crystal	space group	theory	mean electron effective mass [electron masses]
C7H4S3	C2/c	r²SCAN+rVV10	8.40
RhAgBaF6	P312	r2SCAN meta-GGA	6.10
RbAsClF3	P-1	r2SCAN meta-GGA	6.50
Cd2BaK2H8	R-3m	r2SCAN meta-GGA	0.86
AlNaCs2H6	R-3m	r2SCAN meta-GGA	0.42
U2RaO7	I4_1/amd	r2SCAN meta-GGA	15.00
SnOHBr	C2/m	r²SCAN+rVV10	0.39
Ta2AgF11	Ibam	r2SCAN meta-GGA	5.20
NbPb2Na3S6	C2/m	r2SCAN meta-GGA	2.30
CrAg2F7	C2/c	r²SCAN+U	7.40
KSeBr3	P2_1/m	r²SCAN+rVV10	4.50
Ag2F5	C2/m	r2SCAN meta-GGA	1.60
(C2H10N2)Br2	C2/m	r²SCAN+rVV10	0.59
Na3BiSiO4(CO3)	P21/m	r2SCAN meta-GGA	1.20
TlSrVO4	P212121	r2SCAN meta-GGA	3.90
Ba3OS2	P-3m1	r²SCAN+rVV10	0.47